Computed values

According to r²SCAN+rVV10, a Se vacancy plus one O atom near the interface of amorphous Al₂O₃ on monolayer WSe₂ (z = 1.6 Å into the WSe₂ monolayer, with z = 0 at interface 1) (remark: one site in one model; one charge is only metastable; includes a wider rearrangement of the stack; the same calculation in HSE06 missed its lab check) has a CTL (0/-1) referenced to the VBM of single-layer WSe₂ of 1.62 eV.